[PBEsol+DMFT] cubic perovskite SrFeO3: largest persistent d-electron local moment in the paramagnet = 3.705 μ_B, max. d-shell μ_inst = 3.872 μ_B
[optB88-vdW] intermetallic Pt2Ag3(10-11) surface in R-3m, rhombohedral, 7.2 Å slab (remark: doubtful: it includes the strain energy of another functional's geometry): surface energy per unit area = 1.49 J/m²
[vdW-DF-cx] intermetallic V3Cr in P4/mmm, tetragonal, Cr-site Fe (Fe_Cr), on 1 of 8 sublattice sites: average DOS within approximately ±0.4 eV of the Fermi level = 1.317 states/eV per atom
[DFT (LDA)] intermetallic LaCo2Ga5(010) surface in Immm, orthorhombic, 10.2 Å slab: average DOS within approximately ±0.2 eV of the Fermi level = 0.559 states/eV per atom
[hybrid DFT (HSE06)] HfCrFeAl in F-43m, neutral Al-on-Hf antisite, 32-atom cell (remark: doubtful): theoretical widest band gap in the vicinity of the Fermi level = 0.702 eV, theoretical HOMO-LUMO gap = 0.000 eV, total spin magnetic moment of the cell = 23 μ_B, largest local spin magnetic moment μ_spin = 3.690 μ_B
[DFT (r2SCAN)] sodium manganese zirconium selenide (Na2MnZrSe4) in P2/m, monoclinic (remark: not the ground state): largest local spin magnetic moment μ_spin = 4.534 μ_B
[HSEsol] barium platinum arsenide (BaPt2As2) in I4/mmm, tetragonal, (100) face, 6.7 Å slab: work function φ = 3.94 eV
[hybrid DFT (HSE06)] Heusler Ni2CuSb, neutral Ni vacancy defect (Vac_Ni), 32-atom supercell: average DOS within approximately ±0.4 eV of the Fermi level = 0.348 states/eV per atom
[hybrid DFT (HSE06)] intermetallic HfCuAl5 in P4/mmm, tetragonal, Cu-site Mn (Mn_Cu), on 1 of 4 sublattice sites: substitution energy E_sub = 0.39 eV
[DFT (r2SCAN)] intermetallic LaScNi2Sn2(10-10) surface in P-3m1, trigonal, 15.3 Å slab: average DOS within approximately ±0.2 eV of the Fermi level = 0.639 states/eV per atom
[PET-OMAD-S (machine-learned potential)] intermetallic Sc4PtZn2Ga in R-3m, rhombohedral, neutral antisite Sc on the Zn sublattice (Sc_Zn), 32-site supercell, all Δμ = 0 relative to the elemental phases: energy of formation = 1.12 eV
[DFT (PBEsol)] LiBaPO4 in Cc, As substituting for P, 1 in 6 (remark: doubtful: two programs disagree under PBEsol): substitution energy E_sub = 4.20 eV